Simulation summary

formula, system, theory, remark, result
"ABC-type thermal ALD of Mo on Mo(110) (A = MoF5, B = NH3, C = H2)", "doses: 10 Pa for 2 s then 100 Pa for 10 s then 100 Pa for 10 s, with 5 s purges", a mean-field microkinetic model on rev-vdW-DF2 (worse than guessing on published processes), "this model missed its lab check; no growth of Mo, with solid MoN favoured; that may be false, as this functional puts deposition too far uphill; not yet steady; the outcome rests on a by-product's vapour pressure, which is very unsure", "net GPC (Mo, 100 °C) 0.00 atoms/nm²"
thermal ALD process for MoSi2 with MoI4 as the first precursor and SiH2I2 as the second reactant on Si-terminated tetragonal MoSi2(112), "doses: 10 Pa for 2 s then 100 Pa for 10 s, with 5 s purges", a mean-field microkinetic model on RPBE//rev-vdW-DF2 (worse than guessing on published processes), "this model missed its lab check; growth from the precursor alone may be false; some by-products' volatility is assumed; saturation is unsure, as dense layers rebuild the surface; unlimited, CVD-like growth from an endless supply of gas, off the film's composition", "net GPC (Mo, 400 °C) 2.5 atoms/nm²; net GPC (Si, 400 °C) 0.094 atoms/nm²"
"thermal ALD of Mo3Si on Si-terminated Mo3Si(110) using MoO2Cl2, SiHCl3 and H2 in sequence", "doses: 10 Pa for 2 s then 100 Pa for 10 s then 100 Pa for 10 s, with 5 s purges", a mean-field microkinetic model on r2SCAN+rVV10//rev-vdW-DF2 (worse than guessing on published processes), "this model missed its lab check; some by-products' volatility is assumed; saturation is unsure, as dense layers rebuild the surface; self-limited growth, off the film's composition, with solid SiO2 favoured; the amount may depend on the film's assumed reach", "net GPC (Mo, 400 °C) 2.5 atoms/nm²; net GPC (Si, 400 °C) 4.7 atoms/nm²"